First-principles data

r2SCAN ΔSCF on r2SCAN+rVV10 geometries gives an N atom (in C8H24N4Ta; bonded to 2 C and Ta; N-C 1.45 Å, N-Ta 2.03 Å) of the adsorbed product of the step O-H* + Ta(NMe2)5 → O-Ta(NMe2)4* + HNMe2 on hydroxylated (0001) surface of wurtzite ZnO with 5.6 bridging OH groups per nm² (surface coverage 0.92 nm⁻²) (remark: its lab check passed, but had no case like this; the slab has an unscreened polarization field; the slab's own field lowers the top's lines by roughly 0.2 eV against the substrate's; the product may have lower forms) an E$_{B}$(N 1s) (adsorbate-free surface E$_{vac}$ = 0, calibrated to one experimental line) of 400.69 eV.